DFT results

With DFT (PBE), we obtain for AsB3BiSb [P3m1, trigonal] a lowest optical phonon frequency at Γ (imaginary shown as negative) of 71.21 cm⁻¹. With MACE-MPA-0 (machine-learned potential), we obtain for Ca2O6SnZr [P4/mmm, tetragonal] a lowest optical phonon frequency at Γ (imaginary shown as negative) of -223.4 cm⁻¹.